{"compound": "uranium zirconium sulfide (U2ZrS6)", "space_group": "C2/m", "method": "r2SCAN+rVV10", "nearest neighbours (Zr–S) [Å]": 2.55, "nearest neighbours (U–S) [Å]": 2.69}
{"compound": "lithium dysprosium erbium sulfide (Li4DyEr3S8)", "space_group": "R-3m", "method": "DFT-r2SCAN", "nearest neighbours (Er–S) [Å]": 2.70, "nearest neighbours (Li–S) [Å]": 2.71, "nearest neighbours (Dy–S) [Å]": 2.72}
{"compound": "BaEuMgSb2", "space_group": "Cmc21", "method": "r2SCAN+rVV10", "nearest neighbours (Mg–Sb) [Å]": 2.85, "nearest neighbours (Eu–Sb) [Å]": 3.23, "nearest neighbours (Ba–Sb) [Å]": 3.52}
{"compound": "Na2SrThSe4", "space_group": "P2/m", "method": "r2SCAN+rVV10", "nearest neighbours (Th–Se) [Å]": 2.88, "nearest neighbours (Na–Se) [Å]": 2.97, "nearest neighbours (Sr–Se) [Å]": 3.06}
{"compound": "LaWN3 (lanthanum tungsten nitride)", "space_group": "Ama2", "method": "DFT-r2SCAN", "nearest neighbours (W–N) [Å]": 1.81, "nearest neighbours (La–N) [Å]": 2.45}
{"compound": "cesium iron vanadium selenide (CsFeVSe3)", "space_group": "P2_1/m", "method": "DFT-r2SCAN", "nearest neighbours (Fe–Se) [Å]": 2.38, "nearest neighbours (V–Se) [Å]": 2.57, "nearest neighbours (Cs–Se) [Å]": 3.52}
{"compound": "Ba2Pd3In5", "space_group": "Ibam", "method": "DFT-r2SCAN", "nearest neighbours (Pd–In) [Å]": 2.71, "nearest neighbours (Ba–Pd) [Å]": 3.55}
{"compound": "lead tin selenide (Pb4SnSe5)", "space_group": "R-3m", "method": "r2SCAN+rVV10", "nearest neighbours (Sn–Se) [Å]": 3.01, "nearest neighbours (Pb–Se) [Å]": 3.06}
{"compound": "ordered InSb0.5P0.5", "space_group": "P-4m2", "method": "r2SCAN+rVV10", "nearest neighbours (In–P) [Å]": 2.60, "nearest neighbours (In–Sb) [Å]": 2.78}
{"compound": "CaGe2VO7", "space_group": "C2", "method": "r2SCAN+U", "nearest neighbours (Ge–O) [Å]": 1.72, "nearest neighbours (V–O) [Å]": 1.85, "nearest neighbours (Ca–O) [Å]": 2.25}
{"compound": "rubidium magnesium arsenide (Rb2Mg5As4)", "space_group": "Cmcm", "method": "r2SCAN+rVV10", "nearest neighbours (Mg–As) [Å]": 2.61, "nearest neighbours (Rb–As) [Å]": 3.48}
{"compound": "perovskite-type YRh3B", "space_group": "Pm-3m", "method": "DFT-r2SCAN", "nearest neighbours (Rh–B) [Å]": 2.09, "nearest neighbours (Y–Rh) [Å]": 2.95}
{"compound": "Cs2LiPS4", "space_group": "Fddd", "method": "r2SCAN+rVV10", "nearest neighbours (P–S) [Å]": 2.05, "nearest neighbours (Li–S) [Å]": 2.38, "nearest neighbours (Cs–S) [Å]": 3.47}
{"compound": "intermetallic Pd5ZnAl6", "space_group": "P2/m", "method": "DFT-r2SCAN", "nearest neighbours (Pd–Al) [Å]": 2.61, "nearest neighbours (Zn–Al) [Å]": 2.66}
{"compound": "Ta4Mn5Al", "space_group": "P4/mmm", "method": "DFT-r2SCAN", "nearest neighbours (Ta–Mn) [Å]": 2.63, "nearest neighbours (Mn–Al) [Å]": 2.65}
{"compound": "Sc4AsS4", "space_group": "I4/m", "method": "DFT-r2SCAN", "nearest neighbours (Sc–S) [Å]": 2.59, "nearest neighbours (Sc–As) [Å]": 2.60}
{"compound": "Rb2VCl3F", "space_group": "Immm", "method": "r2SCAN+U+rVV10", "nearest neighbours (V–F) [Å]": 2.09, "nearest neighbours (V–Cl) [Å]": 2.51, "nearest neighbours (Rb–Cl) [Å]": 3.19}
{"compound": "CaCuAl3", "space_group": "I4mm", "method": "DFT-r2SCAN", "nearest neighbours (Cu–Al) [Å]": 2.43, "nearest neighbours (Ca–Al) [Å]": 3.15}
{"compound": "lithium strontium osmium oxide (LiSr2OsO6)", "space_group": "Fm-3m", "method": "DFT-r2SCAN", "nearest neighbours (Os–O) [Å]": 1.88, "nearest neighbours (Li–O) [Å]": 2.04, "nearest neighbours (Sr–O) [Å]": 2.77}
{"compound": "silver gold sulfide (AgAuS2)", "space_group": "P2_1/c", "method": "DFT-r2SCAN", "nearest neighbours (Au–S) [Å]": 2.36, "nearest neighbours (Ag–S) [Å]": 2.46}
{"compound": "intermetallic Pr3Ni", "space_group": "Pnma", "method": "DFT-r2SCAN", "nearest neighbours (Pr–Ni) [Å]": 2.83}
{"compound": "chromium titanium nitride (CrTi4N5)", "space_group": "I4/mmm", "method": "DFT-r2SCAN", "nearest neighbours (Cr–N) [Å]": 2.07, "nearest neighbours (Ti–N) [Å]": 2.07}
{"compound": "lithium vanadium oxide (Li2V3O6)", "space_group": "P1", "method": "r2SCAN+U", "nearest neighbours (V–O) [Å]": 1.89, "nearest neighbours (Li–O) [Å]": 1.99}
{"compound": "Be(BH4)2", "space_group": "C2/c", "method": "r2SCAN+rVV10", "nearest neighbours (B–H) [Å]": 1.19, "nearest neighbours (Be–H) [Å]": 1.58}